First-principles data

1. TaNbCo<sub>4</sub> [#216], neutral cobalt-site vacancy, 24-atom cell: DFT (PBE) average nearest-neighbor outward relaxation at the defect site -0.064 angstrom, maximum displacement of a host atom from its unrelaxed position 0.072 angstrom
2. W<sub>2</sub>Mo<sub>2</sub>SeTe<sub>7</sub> [#6], neutral tellurium antisite on the tungsten site (next to 2 Mo and 6 Te), 24-atom cell: PBE+D3(BJ) average nearest-neighbor outward relaxation at the defect site 0.215 angstrom, maximum displacement of a host atom from its unrelaxed position 0.573 angstrom